compound, system, functional, result
gaseous V(SiH3)3⁻, "quartet, rearranged, anion of: tris(silyl)vanadium", ωB97X-D3(BJ), Hirshfeld charge of the vanadium atom 0.16 e; Hirshfeld ρs(V) 2.83
gaseous V(NtBu)I3⁺, "doublet, cation of: (tert-butylimido)triiodovanadium", ωB97X-D3(BJ), Hirshfeld charge of the vanadium atom 0.28 e; Hirshfeld partial charge of the tert-butylimido (NtBu) ligand 0.17 e; Hirshfeld q_min(I) 0.10 e; maximum Hirshfeld partial charge among the I atoms 0.23 e; Hirshfeld ρs(V) -0.07; Hirshfeld spin population summed over the atoms of the tert-butylimido (NtBu) ligand 0.03
gaseous V(SiMe3)Cl3⁺, "triplet, rearranged, cation of: trichloro(trimethylsilyl)vanadium", ωB97X-D3(BJ), Hirshfeld charge of the vanadium atom 0.42 e; Hirshfeld q_min(Cl) -0.08 e; maximum Hirshfeld partial charge among the Cl atoms 0.08 e; Hirshfeld ρs(V) 1.83; lowest Hirshfeld spin population (Nα − Nβ) on one Cl atom 0.02; max. Hirshfeld spin on any one Cl atom 0.04